DFT results

| crystal | system | method | r_min(Ag-Ag) within the cluster [Å] | nearest-neighbour distance to surface N [Å] | cluster net charge from Bader analysis [e] | net spin magnetization of the cluster by Hirshfeld partitioning [μ_B] | binding energy of the cluster to the surface, relative to the free cluster in the same frozen geometry (positive if bound) [eV] |
|---|---|---|---|---|---|---|---|
| 4-atom silver nucleus on the clean TiN(100) surface | lowest-energy 2D structure, lying flat | r2SCAN+rVV10 | 2.70 | 2.52 | -0.67 | 0.0 | 3.64 |